Simulation summary

(001)-oriented tetragonal AlH2Rh2 surface (I4/mmm) by PBE => E_surf 1.22 J m-2
(211)-oriented cubic CaO4Pt3 surface (Pm-3n) by r²SCAN+rVV10 => E_surf 1.58 J m-2
(11-20)-oriented trigonal AsB4P3 surface (P3m1) by r2SCAN => E_surf 1.75 J m-2
(103)-oriented tetragonal BeNi2 surface (I4/mmm), spin-unpolarized by PBE => E_surf 2.17 J m-2
(110)-oriented orthorhombic Cl3Li2Tl surface (Immm) by r²SCAN+rVV10 => E_surf 0.34 J m-2
BaHo2NiO5 (P4/mbm), (001) surface, no spin by r2SCAN => E_surf 1.62 J m-2
(111)-oriented half-Heusler BiPtY surface by r²SCAN+rVV10 => E_surf 1.51 J m-2
(001)-oriented orthorhombic InPd4Sb3 surface (Imm2) by r²SCAN+rVV10 => E_surf 1.08 J m-2